When the reaction O-H* + MoO2Cl2 → O-MoO2Cl* + HCl at a full inhibitor layer of trimethoxy(phenyl)silane (bound by SiPh(OMe)3 + H* → SiC8H11O2* + CH4O; 2.1 per nm²) on amorphous SiO2 with 4.1×10¹⁴ OH/cm² (surface cell area 1.45 nm²) is calculated with r²SCAN+rVV10 (remark: one patch of a glass that a learned potential made; the slab has a lower form), the reacting H-Cl distance at the transition state is 1.44 Å, the reacting Mo-O distance at the transition state is 2.01 Å, the reacting O-H distance at the transition state is 1.37 Å and the reacting Mo-Cl distance at the transition state is 2.85 Å.